DFT results

- Ga₃P₂As [Cc]: GFN1-xTB (tight binding) energy relative to the Imm2 order 0.106 meV/atom